Computed values

A free-standing 0.75 nm thick (110) film of CoSi2 in Fm-3m (4 atomic layers, with 5 N atoms/nm² adsorbed in an ordered layer on the top face) was studied in r2SCAN (remark: not checked against measurements), where its adsorption energy per N atom (against ½ N2, negative if bound, without zero-point energy) equals -0.06 eV.

A freestanding 0.68 nm thick membrane with (110) surface orientation, made of MoSi₂ in I4/mmm (thickness: 3 atomic layers, adsorbate: N (ordered, top side only), coverage: 5.6 atoms/nm²) was studied in PBEsol on rescaled r2SCAN geometries (remark: not checked against measurements), where its adsorption energy per N atom (against ½ N2, negative if bound, without zero-point energy) equals -0.70 eV.

A freestanding 0.64 nm thick membrane with (0001) surface orientation, made of Ru in P6₃/mmc (thickness: 3 atomic layers, adsorbate: N (ordered, top side only), coverage: 7.9 atoms/nm²) was studied in RPBE on rescaled r2SCAN geometries (remark: not checked against measurements), where its adsorption energy per N atom (against ½ N2, negative if bound, without zero-point energy) equals -0.07 eV.

Within PBEsol on rescaled r2SCAN geometries, a freestanding 0.76 nm thick membrane with (100) surface orientation, made of Rh in Fm-3m (thickness: 4 atomic layers, adsorbate: N (ordered, top side only), coverage: 6.9 atoms/nm²) (remark: not checked against measurements) is found to have an adsorption energy per N atom (against ½ N2, negative if bound, without zero-point energy) of -1.03 eV.